Calculated properties

## bixbyite In2O3 [Ia-3], complex formed by Mg at the In position and Mg at the In position, charge state -1, total spin 1/2, In sites with CN = 6 (avg. In–O 2.18 Å) and CN = 6 (avg. 2.19 Å), point group ≈ C1
DD-PBE0 on HSE06 geometries results
remark: this charge is never the stable one
total indium spin population: -0.01 electrons
total magnesium spin population: -0.01 electrons
total oxygen spin population: 1.02 electrons